Task: estimate the RPBE on rescaled r2SCAN geometries result for cleavage through a sheet of As on Ir sites in the (111) plane of Ir in Fm-3m (3.91 As per nm² or 1 per 4 primitive cells of the plane, neutral cell, cut between atomic planes 2.22 Å apart) (remark: not checked against measurements).
Answer: change in rigid work of separation per As atom relative to the pure crystal -1.32 eV, rigid-block cohesive strength estimated at the separation of maximum traction in r2SCAN 29.3 GPa and estimated change in peak cohesive stress (σ_max − σ_max,pure)/σ_max,pure at the r2SCAN peak-traction opening -21.4 %